Simulation summary

According to HSE06, the SnAu2Sb(11-20) surface in R-3m (8.1 Å slab) has an electronic density of states near the Fermi level (within about 0.2 eV) of 0.404 states/eV per atom.

According to vdW-DF3-opt2, the Zn2Rh2Ba(100) surface in I4/mmm (4.5 Å slab) (remark: doubtful) has an electronic density of states near the Fermi level (within about 0.2 eV) of 0.886 states/eV per atom.

At the r²SCAN+SOC level, the PtLa(110) surface in Fm-3m (12.6 Å slab) shows an electronic density of states near the Fermi level (within about 0.2 eV) of 0.545 states/eV per atom.

According to r2SCAN, AuZr3 in P4/mmm has an electronic density of states near the Fermi level (within about 0.2 eV) of 0.745 states/eV per atom.

At the r2SCAN level, the Ga3AgBa(100) surface in I4mm (6.7 Å slab) (remark: doubtful) shows an electronic density of states near the Fermi level (within about 0.2 eV) of 0.659 states/eV per atom.

According to HSE06, the Ti4CSb2(001) surface in I4/mmm (7.0 Å slab) has an electronic density of states near the Fermi level (within about 0.2 eV) of 0.640 states/eV per atom.

At the PBEsol level, the Cu5Rh(10-10) surface in R32 (7.6 Å slab) shows an electronic density of states near the Fermi level (within about 0.2 eV) of 0.534 states/eV per atom.

At the PBEsol level, the GeSi6C(11-20) surface in R3m (5.5 Å slab) (remark: doubtful) shows an electronic density of states near the Fermi level (within about 0.2 eV) of 0.268 states/eV per atom.